Zn3Mn4GeN8 (No. 160) was studied in r2SCAN meta-GGA, where its shear modulus μ equals 61 GPa and its Young modulus equals 162 GPa. Within r2SCAN meta-GGA, Ca6AgIn2 (No. 136) is found to have a shear modulus μ of 21 GPa and a Young modulus of 50 GPa. Within r2SCAN meta-GGA, LiYFeH6 (No. 216) is found to have a shear modulus μ of 53 GPa and a Young modulus of 130 GPa. Gd3W2P3N12 (No. 230) was studied in r2SCAN meta-GGA, where its shear modulus μ equals 147 GPa and its Young modulus equals 364 GPa. Within r2SCAN meta-GGA, Hg2WO5 (No. 1) is found to have a shear modulus μ of 19 GPa and a Young modulus of 45 GPa. Within DFT (PBEsol), V2Be5B4 (No. 69) is found to have a shear modulus μ of 102 GPa and a Young modulus of 257 GPa. w-boron nitride (No. 186) was studied in r²SCAN+rVV10, where its shear modulus μ equals 406 GPa and its Young modulus equals 907 GPa. When BN (cubic, F-43m) is measured, the shear modulus is 409 GPa. When BN (hexagonal, P63/mmc) is measured, the Young's modulus is 33.78 GPa (ceramic, 298 K, hot-pressed, perpendicular to pressing). KNaRuOsO6 (No. 148) was studied in r²SCAN+rVV10, where its shear modulus μ equals 47 GPa and its Young modulus equals 124 GPa. Ta3B4 (Immm) was studied in r2SCAN meta-GGA, where its shear modulus μ equals 225 GPa and its Young modulus equals 544 GPa. HfTaWB2 (No. 136) was studied in r2SCAN meta-GGA, where its shear modulus μ equals 193 GPa and its Young modulus equals 465 GPa. TaVO5 (No. 62) was studied in r²SCAN+U+rVV10, where its shear modulus μ equals 45 GPa and its Young modulus equals 120 GPa. Within r²SCAN+rVV10, MgSb2S4 (No. 62) is found to have a shear modulus μ of 23 GPa and a Young modulus of 57 GPa. KTaSb2O6 (No. 164) was studied in r2SCAN meta-GGA, where its shear modulus μ equals 16 GPa and its Young modulus equals 41 GPa. B3AsSe2 (No. 156) was studied in r²SCAN+rVV10, where its shear modulus μ equals 49 GPa and its Young modulus equals 117 GPa. Within r²SCAN+rVV10, Na2MgSnS4 (No. 10) is found to have a shear modulus μ of 36 GPa and a Young modulus of 89 GPa. Within r²SCAN+rVV10, Al2GeSe (Pmc21) is found to have a shear modulus μ of 35 GPa and a Young modulus of 88 GPa. Within r2SCAN meta-GGA, LuCuO2 (P63/mmc) is found to have a shear modulus μ of 40 GPa and a Young modulus of 108 GPa. LaAlN2 (I-42d) was studied in r2SCAN meta-GGA, where its shear modulus μ equals 59.9 GPa and its Young modulus equals 157 GPa. K3As7 (No. 36) was studied in r2SCAN meta-GGA, where its shear modulus μ equals 4 GPa and its Young modulus equals 11 GPa. Within r2SCAN meta-GGA, Cu14GaGe (No. 38) is found to have a shear modulus μ of 45 GPa and a Young modulus of 123 GPa. CoCu3Be4 (No. 229) was studied in r2SCAN meta-GGA, where its shear modulus μ equals 95 GPa and its Young modulus equals 238 GPa. Within r²SCAN+rVV10, Sn2SbTe2 (No. 166) is found to have a shear modulus μ of 15 GPa and a Young modulus of 38 GPa. Within r²SCAN+D4, Hf2AsSe2 (No. 166) is found to have a shear modulus μ of 27 GPa and a Young modulus of 67 GPa. Ag6Al7O12 (No. 12) was studied in r2SCAN meta-GGA, where its shear modulus μ equals 46.3 GPa and its Young modulus equals 126 GPa.